Computed values

Task: estimate the SCAN+rVV10 result for Ge2Si3C2 [R3m] (remark: doubtful: it includes the strain energy of another functional's geometry).
Answer: formation energy from the elements 0.41 eV per atom

Task: estimate the DFT (PBEsol) result for CrP2 [P-6m2].
Answer: minimum optical phonon frequency ω_min at the Γ point (imaginary modes negative) 301.8 cm^-1

Task: estimate the r2SCAN meta-GGA result for BaCa2LaNi [P4/mmm].
Answer: bulk resistivity × MFP, c direction 23.71 10⁻¹⁶ Ω m²

Task: estimate the DFT (PBEsol) result for LuTaO4 [P2/c] (+1.6% uniaxial strain along [010]) (remark: without LO-TO splitting).
Answer: maximum zone-center phonon frequency (no LO-TO splitting) 805 cm^-1

Task: estimate the rVV10 result for WSn2SSe5 [P3m1].
Answer: bulk modulus K 38 GPa

Task: estimate the DFT (PBEsol) result for Cu3AsS4 [I-42m] (+3% uniaxial strain along [100], other dimensions held).
Answer: minimum optical phonon frequency ω_min at the Γ point (imaginary modes negative) 78.17 cm^-1

Q: What does r2SCAN meta-GGA give for Sr2WAlO6 [Fm-3m]?
A: The volume is 11.6 Å3/atom.

Q: What does HSE06 hybrid DFT give for Zr6InGa [Pm-3]?
A: The mean density of states in a window of roughly ±0.2 eV centred on EF is 0.905 states/eV per atom.

Q: What does PET-OMAD-S (machine-learned potential) give for Ca2AuAs [Fm-3m]?
A: The aggregate compressional wave velocity VP is 3.834 km s⁻¹, the transverse acoustic velocity vT in polycrystalline form is 2.191 km s⁻¹ and the ΘD (elastic) is 255.5 K.

Q: What does r2SCAN meta-GGA give for LiCaRuGa3 [R3m]?
A: The mean density of states in a window of roughly ±0.4 eV centred on EF is 0.482 states/eV per atom, the ω_max(Γ) of the simulation cell is 347.8 cm^-1 and the mixing energy relative to Ca2RuGa3 and Li2RuGa3 in the R-3m structure is 0.275 meV per atom.

Q: What does r2SCAN meta-GGA give for CsSrCO3F [P-6m2] (+0.75% biaxial strain in the (11-20) plane)?
A: The static dielectric constant ε0 is 6.7.

Q: What does HSE06 hybrid DFT give for MgCd7SSe7 [P3m1] (-1.5% biaxial strain in the (0001) plane)?
A: The lattice constant a is 4.245 Å, the c lattice constant is 28.43 Å, the density ρ is 5.223 g/cm^3, the mean NN distance is 2.608 Å, the shortest bond length from Se to its first coordination sphere is 2.579 Å and the longest Se–neighbour distance in the first coordination sphere is 2.661 Å.

Q: What does DFT-LDA give for Mn4Pd3Cu [P4/mmm] (remark: not the ground state)?
A: The highest spin moment of any atom is 3.879 Bohr magnetons.

Q: What does MACE-MPA-0 (machine-learned potential) give for B5N2P2As [R3m]?
A: The bulk modulus K is 225 GPa.

Task: estimate the GAM result for TiMg [P4/nmm] (remark: doubtful).
Answer: average Fermi velocity 2.967 10⁵ m/s

Q: What does GFN1-xTB (tight binding) give for GeSi7C8 [R3m]?
A: The electron band mass is 0.61 m0.

Task: estimate the HSE06 hybrid DFT result for Ba3STe2 [I4/mmm].
Answer: calculated direct gap Eg,dir 2.415 eV and harmonic average of the effective mass of holes over crystal directions 0.406 m0

Task: estimate the LDA+SOC result for Ru2PtAl3 [Cmmm].
Answer: calculated energy band gap 0.00 eV

Q: What does DFT (PBEsol) give for defect chalcopyrite MnGa2S4 (+3% biaxial strain in the (001) plane)?
A: The net spin moment is 0.71 μB per atom.

Q: What does HSE12 give for KCd2InSe2S2 [Fmm2]?
A: The calculated direct gap Eg,dir is 2.182 eV.

Task: estimate the DFT (PBEsol) result for BeCd2S2Se [I-4m2].
Answer: volume 21.8 Å3/atom

Task: estimate the SevenNet-l3i5 (machine-learned potential) result for MgAl2HfO6 [R3].
Answer: volume 10.0 Å3/atom

Q: What does DFT (PBEsol) give for Ca3CdF8 [Pm-3m]?
A: The formation energy from the elements is -3.52 eV per atom.

Q: What does EAM (force field) give for CuAl2-type Ta2Ni (+1.5% biaxial strain in the (001) plane)?
A: The minimum optical phonon frequency ω_min at the Γ point (imaginary modes negative) is 78.89 cm^-1.

Task: estimate the PET-OMat-S (machine-learned potential) result for InAl3PAs3 [Pmm2] (at 2 GPa).
Answer: volume 23.5 Å3/atom

Task: estimate the PET-OMat-S (machine-learned potential) result for PbWO5 [Cm] (remark: without LO-TO splitting).
Answer: maximum zone-center phonon frequency (no LO-TO splitting) 849 cm^-1

Q: What does HSE06 hybrid DFT give for NiCu3 [Pmmm]?
A: The mean density of states in a window of roughly ±0.2 eV centred on EF is 0.294 states/eV per atom and the average Fermi velocity is 7.904 10⁵ m/s.

Q: What does DFT (PBEsol) give for Ti2CoGe [F-43m]?
A: The net spin moment is 0.75 μB per atom.

Task: estimate the DFT (PBEsol) result for Sn2SSe [I41/amd] (on the lattice of Pb2SSe).
Answer: calculated energy band gap 0.00 eV

Task: estimate the r2SCAN meta-GGA result for Li2TiTeO6 [R3].
Answer: density ρ 4.430 g/cm^3, mean NN distance 1.936 Å, lattice constant a 5.108 Å, c lattice constant 14.20 Å and mean bond length at the Li site for 6-fold coordination 2.200 Å

Q: What does MACE-MPA-0 (machine-learned potential) give for MgZnO2 [P4/mmm]?
A: The volume is 9.9 Å3/atom.

Task: estimate the DFT (PBEsol) result for ilmenite-type CdSnO3 (remark: without LO-TO splitting).
Answer: maximum zone-center phonon frequency (no LO-TO splitting) 596 cm^-1